DFT results

- Ba2MgAu4Ge3 (P-4m2): r2SCAN+SOC N(E) within ~0.4 eV of EF 0.416 states/eV per atom
- VPt4Pd2 (C2/m), (110) facet, 10.5 Å thin film: optPBE-vdW N(E) within ~0.2 eV of EF 0.904 states/eV per atom
- WCo5 (P-62m): MACE-MPA-0 (machine-learned potential) cell volume per atom 11.4 Å³ per atom
- SrPdGe3 (I4mm): DFT-r2SCAN a-axis length 4.497 Å, c 10.22 Å [experiment: a = 4.468, c = 10.286 Å (BaNiSn3 type, powder, X-ray Rietveld refinement)]
- Nb2Pd9Sb (P4/mmm): MS-PBEl N(E) within ~0.4 eV of EF 0.652 states/eV per atom
- CuGeP2 (I-42d), (110) surface, 3.7 Å film: DFT-PBEsol work function 5.33 eV
- BaThSb2 (R-3m): MACE-MPA-0 (machine-learned potential) formation energy per atom -1.01 eV per atom
- RbTlI2 (R3m), Cd_Tl center, 1/7 substitution: DFT-PBEsol theoretical largest gap near EF 1.585 eV, theoretical energy gap between occupied and unoccupied states 0.236 eV
- MoIrCo2 (P4/mmm), neutral Ir_Mo center, 32-atom simulation cell: DFT-r2SCAN N(E) within ~0.4 eV of EF 0.821 states/eV per atom, electron spin polarization in an energy window around EF -7.14 %, cell spin magnetic moment 15.74 Bohr magnetons, largest local spin magnetic moment μ_spin 1.142 Bohr magnetons
- RhZnSb (F-43m), Si_Sb center, 1/8 substitution: rMS-RPBEl (remark: doubtful: it includes the strain energy of another functional's geometry) ΔE_sub 0.38 eV
- Ca2Cu3O5 (Cmmm), (100) facet, 3.8 Å thin film: WC theoretical band gap 0.00 eV
- Fe3Pt5Ni2 (P2/m): DFT-r2SCAN cell volume per atom 13.6 Å³ per atom